Computed values

1. interstitial Ru in amorphous WO3, Fermi energy at midgap: r2SCAN meta-GGA (remark: not checked against measurements; a learned potential made the glass) stable charge state q 3 e